compound, case, method, remark, "impurity segregation energy at its preferred segregation site, relative to its preferred site in bulk copper (negative if bound) [eV]"
O at the Σ27 (115)[1-10] symmetric tilt grain boundary in fcc Cu, GB solute coverage = 1.0 atoms nm⁻², PBEsol, the same calculation in r2SCAN missed its lab check; may depend on the cell's size, -0.81